First-principles data

Crystal & Symmetry & Method & Bulk modulus B$_0$ [GPa] \\
\hline
Sr3MnO & Pm-3m & PET-OMat-S (machine-learned potential) & 31 \\
trigonal SiBi$_4$Se$_7$ & P-3m1 & BEEF-vdW & 20 \\